PBEsol run on HfCrCN (P3m1) (remark: not the ground state) finished: theoretical Eg = 0.00 eV